crystal & space group & case & theory & remark & isotropic ¹¹⁹Sn hyperfine coupling constant A_iso [MHz] & A_dip(¹¹⁹Sn) (A∥ = A_iso + 2A_dip) [MHz] \\
\hline
rutile tin(IV) oxide & P4_2/mnm, tetragonal & calcium replacing tin, charge 0, spin 1, about C2v symmetry, nucleus: Sn with 6 O at 2.00 to 2.09 Å, 3.67 Å from the atom with the most spin, mean of 4 alike & HSE06 hybrid DFT & the isotropic part lacks core polarization & 7.73 & -0.53 \\